Computed values

At the r2SCAN+rVV10 level, a free-standing (001) film of 6 cation layers cut from polar orthorhombic (Pca21) ZrO2 (polar axis c, with 1 × (O replaced by N on the positive face and O replaced by F on the negative face) per 27 Å² cell) (remark: not checked against measurements) shows a mean bond length of fluorine with 2 cation neighbours on the negatively polarised face of 2.15 Å, an average Bader charge of F bonded to 2 cations at the negative polar face of -0.77 e, a mean bond length of oxygen with 2 cation neighbours on the negatively polarised face of 1.99 Å, an average Bader charge of O bonded to 2 cations at the negative polar face of -1.20 e, a mean bond length of oxygen with 3 cation neighbours on the negatively polarised face of 2.18 Å and an average Bader charge of O bonded to 3 cations at the negative polar face of -1.35 e. At the r2SCAN+rVV10 level, a self-supporting (101)-cut sheet of orthorhombic HfO2 (polar space group Pmn2_1, No. 31) made up of 6 layers of cations (orientation given for a 3.4 × 5.1 × 3.8 Å bulk cell, fluorine added as F⁻ to the positive face and substituted for oxygen on the negative face, 1 per face per 26 Å² cell) (remark: not checked against measurements; it may have no barrier to the lower form; only metastable) shows a mean bond distance from F to its 2 nearest-neighbor cations at the surface the polarization points toward of 2.22 Å, an average Bader charge on F atoms bonded to 2 cations at the positively polarized surface of -0.78 e, a mean bond distance from O to its 2 nearest-neighbor cations at the surface the polarization points toward of 1.97 Å, an average Bader charge on O atoms bonded to 2 cations at the positively polarized surface of -1.26 e, a mean bond distance from O to its 4 nearest-neighbor cations at the surface the polarization points toward of 2.20 Å and an average Bader charge on O atoms bonded to 4 cations at the positively polarized surface of -1.36 e. According to r2SCAN+rVV10, a free-standing (011) slab of polar orthorhombic (Pca21) Hf0.5Zr0.5O2 with 12 cation layers (polar direction c, Hf/Zr/Hf/Zr plane sequence, per 37 Å² cell the positive face gains 1 F⁻ and the negative face has as many O replaced with F) (remark: not checked against measurements) has a mean bond length of fluorine with 2 cation neighbours on the negatively polarised face of 2.20 Å, an average Bader charge of F bonded to 2 cations at the negative polar face of -0.79 e, a mean bond length of oxygen with 2 cation neighbours on the negatively polarised face of 2.03 Å, an average Bader charge of O bonded to 2 cations at the negative polar face of -1.28 e, a mean bond length of oxygen with 3 cation neighbours on the negatively polarised face of 2.11 Å and an average Bader charge of O bonded to 3 cations at the negative polar face of -1.31 e. According to r2SCAN+rVV10, a (0001) slab in vacuum with 4 cation layers cleaved from bulk wurtzite GaN (space group P6_3mc) (2×2 slab model with a 35 Å² cross section, F⁻/H⁺ added to the positive/negative side, 3 per side) (remark: not checked against measurements) has a mean bond distance from F to its 2 nearest-neighbor cations at the surface the polarization points toward of 2.10 Å, an average Bader charge on F atoms bonded to 2 cations at the positively polarized surface of -0.77 e, a mean bond distance from N to its 4 nearest-neighbor cations at the surface the polarization points toward of 1.95 Å and an average Bader charge on N atoms bonded to 4 cations at the positively polarized surface of -1.58 e.